DFT results

compound & case & method & remark & result \\
\hline
vitreous HfAl2O5 & reaction Al-O + H2 → Al-H + H-O of one molecule with one Al-O bond, at one 1.66 Å bond picked for a low transition state, with the attacked Al bonded to 4 O, and the leaving O to 2 Al at an angle of 139° to the bond, before the molecule comes & r2SCAN+rVV10 & a learned potential made the glass & Bader charge of the attacked Al 2.48 e; Bader charge of the leaving O -1.62 e \\
vitreous Al3O3N & reaction Al-N + H2 → Al-H + H-N of one molecule with one Al-N bond, at one 2.04 Å bond picked for a low transition state, with the attacked Al bonded to 1 O and 3 N, and the leaving N to 4 Al at angles of 107°, 110° and 112° to the bond, at the transition state & r2SCAN+rVV10 & a learned potential made the glass; other bonds change too & Bader charge of the attacked Al 2.43 e; Bader charge of the leaving N -2.28 e; Bader charge of the molecule's attacking H -0.12 e; Bader charge of the transferred H 0.00 e \\